First-principles data

According to r2SCAN+D4, SiCl₄ in P2₁/c, no. 14 has an E_latt of 44.3 kJ/mol.
According to optB86b-vdW, BHF₂ in P3₁21, no. 152 has an E_latt of 32.3 kJ/mol.